DFT results

Task: estimate the transition-state theory on r²SCAN+rVV10 result for the reaction Ru(acac)2(CO)2 → Ru(acac)(CO)2* + acac* (Ru(acac)2(CO)2 = bis(acetylacetonato)dicarbonylruthenium) at a full inhibitor layer of acetic acid (bound by AcOH → C2H3O2* + ½ H2; 7.6 per nm²) on clean Ru(0001) surface (1.57 nm² cell, gas at 10 Pa) (remark: not checked against measurements; a surface atom is drawn up, over an unknown barrier; from a constrained structure, not a true saddle; with estimated vibrations).
Answer: log10 of the attempt frequency for reaction from the adsorbed state in s⁻¹ at 250 °C 11.4 and log10 of the surface reaction rate constant relative to the adsorbed state, k in s⁻¹, T = 250 °C -58.1

Task: estimate the ωB97M-V//r²SCAN+rVV10 result for dicarbonyl(cyclopentadienyl)cobalt adsorbed on a full inhibitor layer of acetic acid (bound by AcOH + OH* → C2H3O2* + H2O; 3.4 per nm²) on amorphous SiO2 with 4.1×10¹⁴ OH/cm² (1.45 nm² cell) (remark: not checked against measurements; one patch of a glass that a learned potential made; the slab has a lower form).
Answer: adsorption energy for molecular (undissociated) adsorption, negative if favourable -0.72 eV

Task: estimate the transition-state theory on r²SCAN+rVV10 result for (cyclopentadienyl)tris(dimethylamido)hafnium adsorbed on a full inhibitor layer of thiophene (bound by thiophene → C4H3S* + ½ H2; 4.7 per nm²) on clean Cu(111) surface (1.48 nm² cell) (remark: not checked against measurements; with estimated vibrations).
Answer: 150 °C rate constant for desorption as the intact molecule, as log10(k/s⁻¹) 12.1

Q: What does rev-vdW-DF2//r²SCAN+rVV10 give for tetrakis(dimethylamido)hafnium adsorbed on a full inhibitor layer of (dimethylamino)trimethylsilane (bound by SiMe3(NMe2) + H* → SiC3H9* + C2H7N; 2.8 per nm²) on Co native oxide surface model: wurtzite CoO(0001), 5.7 OH/nm², all bridging (1.40 nm² cell) (remark: not checked against measurements; this method nearly closes the oxide's gap)?
A: The adsorption energy for molecular (undissociated) adsorption, negative if favourable is -0.52 eV.

Task: estimate the optB88-vdW//r²SCAN+rVV10 result for the reaction [C6H5O3P]H* + MoCl5 → [C6H5O3P]MoCl4* + HCl at a full inhibitor layer of phenylphosphonic acid (bound by PhPO3H2 + OH* → PC6H6O3* + H2O; 3.6 per nm²) on amorphous Al2O3 with 7.2 OH per nm² (1.11 nm² cell) (remark: not checked against measurements; a chelated product may be lower; one patch of a glass that a learned potential made; the slab has a lower form).
Answer: net reaction energy with reactants and products at infinite separation 0.45 eV

Q: What does rev-vdW-DF2//r²SCAN+rVV10 give for the reaction N-H* + HfCp(NMe2)3 → N-Hf(C5H5)(NMe2)2* + HNMe2 (HfCp(NMe2)3 = (cyclopentadienyl)tris(dimethylamido)hafnium) on TiN(111), with a full layer of NH in the places of the next N (0.93 nm² cell) (remark: not checked against measurements)?
A: The net reaction energy with reactants and products at infinite separation is -0.26 eV.

Q: What does transition-state theory on rev-vdW-DF2//r²SCAN+rVV10 give for the reaction [C5H14NSi]* + Hf(NMe2)4 → NMe2* + [C5H14NSi]Hf(NMe2)3* (Hf(NMe2)4 = tetrakis(dimethylamido)hafnium) at a full inhibitor layer of (dimethylamino)trimethylsilane (bound by SiMe3(NMe2) → SiC5H14N* + ½ H2; 1.9 per nm²) on bare c-TaN(100) (distorted) (1.54 nm² cell, gas at 10 Pa) (remark: not checked against measurements; an upper limit; from a constrained structure, not a true saddle; its electronic state is in doubt; the ideal slab's distortion is peculiar to this cell; the true top may be higher; with estimated vibrations)?
A: The log10 of the surface reaction rate constant relative to the adsorbed state, k in s⁻¹, T = 250 °C is -19.9.

Task: estimate the r²SCAN+rVV10 result for the reaction MoF6 → MoF5* + F* at a full inhibitor layer of butanal (bound by butanal → C4H7O* + ½ H2; 4.0 per nm²), less one molecule per cell, on clean W(110) surface (1.48 nm² cell).
Answer: TS bond length of the reacting Mo–F pair 2.48 angstrom, TS bond length of the reacting Mo–W pair 3.77 angstrom and TS bond length of the reacting F–W pair 3.09 angstrom

Task: estimate the RPBE//r²SCAN+rVV10 result for the reaction Ru(tmm)(CO)3 → Ru(tmm)(CO)2* + CO* (Ru(tmm)(CO)3 = tricarbonyl(trimethylenemethane)ruthenium) on W-terminated WC(0001), bare (0.88 nm² cell) (remark: r2SCAN+rVV10 missed its lab check on barriers; a lower path may exist).
Answer: E_TS relative to the separated reactants -2.83 eV

Q: What does transition-state theory on rev-vdW-DF2//r²SCAN+rVV10 give for the reaction MoCl5 → MoCl4* + Cl* at a full inhibitor layer of (dimethylamino)trimethylsilane (bound by SiMe3(NMe2) + H* → SiC3H9* + C2H7N; 2.7 per nm²), less one molecule per cell, on a-MoO3 with 4.1 OH/nm² (Mo native oxide model) (1.46 nm² cell, gas at 10 Pa) (remark: not checked against measurements; a structure isn't fully relaxed; a surface atom is drawn up, over an unknown barrier; from a constrained structure, not a true saddle; one patch of a glass that a learned potential made; with estimated vibrations)?
A: The log10 of the surface reaction rate constant relative to the adsorbed state, k in s⁻¹, T = 400 °C is 4.4.

Q: What does optB88-vdW//r²SCAN+rVV10 give for the reaction O-H* + ZrCp(NMe2)3 → O-Zr(C5H5)(NMe2)2* + HNMe2 (ZrCp(NMe2)3 = (cyclopentadienyl)tris(dimethylamido)zirconium) at a full inhibitor layer of aniline (bound by aniline + OH* → C6H6N* + H2O; 4.2 per nm²) on amorphous HfO2 with 6.7×10¹⁴ OH/cm² (1.19 nm² cell) (remark: not checked against measurements; a surface atom is drawn up, over an unknown barrier; from a constrained structure, not a true saddle; one patch of a glass that a learned potential made)?
A: The E_TS relative to the separated reactants is 0.91 eV and the activation barrier relative to the adsorbed state is 1.86 eV.

Task: estimate the transition-state theory on optB88-vdW//r²SCAN+rVV10 result for HfCl4 adsorbed on a full inhibitor layer of butanethiol (bound by BuSH + OH* → C4H9S* + H2O; 5.8 per nm²), less one molecule per cell, on hydroxylated hexagonal La2O3(0001) (10.0 OH/nm²) (1.20 nm² cell, gas at 10 Pa) (remark: not checked against measurements; the slab has a lower form; the surface has many forms, and lower ones may exist; with estimated vibrations).
Answer: log10 θ_eq of the intact molecule at 250 °C, neglecting reactions -6.2

Task: estimate the r²SCAN+rVV10 result for Si3H8 adsorbed on Si(110), with one H on each top Si atom (1.25 nm² cell).
Answer: Δμ_z of the cell on adsorption, with z along the outward normal and positive meaning positive end outward -0.01 e Å, adsorption-energy ZPE correction 0.02 eV and adsorption entropy from harmonic vibrational frequencies at 250 °C and 1 bar -155 J/(mol K)

Task: estimate the transition-state theory on r²SCAN+rVV10 result for the reaction Ge-H* + Si3H8 → Ge-SiH3* + SiH3(SiH3) on H-covered Si0.5Ge0.5(100)-(2×1) in which both atoms of every dimer carry one H each (1.22 nm² cell, gas at 10 Pa) (remark: this method missed its lab check on sticking probabilities; one random arrangement of the alloy; with estimated vibrations).
Answer: log10 of the net rate per site in s⁻¹ at 150 °C, for this reaction in the absence of competing ones -21.1, log10 of the net rate per site in s⁻¹ at 250 °C, for this reaction in the absence of competing ones -17.3, log10 of the net rate per site in s⁻¹ at 350 °C, for this reaction in the absence of competing ones -14.6 and log10 of the net rate per site in s⁻¹ at 450 °C, for this reaction in the absence of competing ones -12.6

Q: What does r²SCAN+rVV10 give for the reaction Hf(NMe2)4 → C8H23HfN4* + H* (by C-H scission; Hf(NMe2)4 = tetrakis(dimethylamido)hafnium) on RuO2(110) (clean surface) (1.18 nm² cell) (remark: not checked against measurements; r2SCAN+rVV10's magnetism here may be an artefact)?
A: The adsorbed-product state energy with respect to the isolated reactants is -4.85 eV.

Task: estimate the transition-state theory on r²SCAN+rVV10 result for the reaction Mo(CO)2(NO)* + H2 → MoH(CO)2(NO)* + H* (with that H on an atom that held the fragment) on hydroxylated monoclinic ZrO2(-111), with 4.5 bridging OH per nm², carrying the product of O-H* + Mo(MeCp)(CO)2(NO) → O-Mo(CO)2(NO)* + MeCpH (1.33 nm² cell, gas at 10 Pa) (remark: not checked against measurements; the reference surface relaxed to a lower form).
Answer: Arrhenius E_a of the reaction from the adsorbed state at 250 °C 0.43 eV, log10 of the attempt frequency for reaction from the adsorbed state in s⁻¹ at 250 °C 9.4, log10 of the surface reaction rate constant relative to the adsorbed state, k in s⁻¹, T = 250 °C 5.2, log10(k_rev/s⁻¹) at 250 °C 1.2 and log10(r_fwd / s⁻¹) per site at 250 °C, reverse reaction neglected -1.8